First-principles data

We ran CCSD(T) with measured sublimation enthalpies on the reaction Ru(PhEt)(chd)(g) → Ru(s) + PhEt(g) + C6H6(g) + H2(g) (PhEt: ethylbenzene, chd: 1,3-cyclohexadiene) and found that its enthalpy change of the reaction at 298 K is -0.74 eV.
We ran ωB97M-V with measured sublimation enthalpies on the reaction 1/2 [RhCl(PF3)2]2(g) + 1/4 N2H4(g) → Rh(s) + 2 PF3(g) + 1/4 N2(g) + HCl(g) (remark: this method missed its lab check) and found that its enthalpy change of the reaction at 298 K is 0.38 eV.